Computed values

crystal; space group; case; method; result
SiSn; Imm2; substitutional Bi impurity at the Sn site (site 3 of 3), biaxial ε∥ = -1.2% on (001), 16.7% Bi; LDA; theoretical occupied-unoccupied gap 0.000 eV
AlGaInN3; P3m1; (11-20) slab, 9.8 Å thick film; HSE06@PBE; electron affinity χ 4.06 eV
NbVO4; Imm2; -; PBEsol; maximum local spin moment 1.588 μ_B
Pb2Rb2Cl3IBr2; Pmm2; -; PBEsol; "mass density 4.148 g cm⁻³; average nearest-neighbor distance 3.017 Å; lattice parameter along the a axis 5.561 Å; b-axis lattice constant 6.083 Å; c-axis length 11.58 Å; average distance from Rb to its 10 nearest neighbors 3.985 Å"
Cd3Sc; -; (0001)-oriented slab, about 7 Å thick, with mercury in place of the outermost cadmium; PBEsol; workfunction 4.14 eV
In4P3Sb; I-42m; -; PBEsol; ΔHf -0.15 eV per atom
SnMgO2I2; Pmm2; -; PBE+D3(BJ); "lattice parameter along the a axis 3.708 Å; b-axis lattice constant 3.982 Å; c-axis length 9.012 Å; mass density 5.350 g cm⁻³; average nearest-neighbor distance 2.348 Å; average interlayer distance d 9.012 Å"
TiWSe2Te2; P3m1; -; rev-vdW-DF2; density of states within about 0.4 eV of the Fermi energy 0.456 states/eV per atom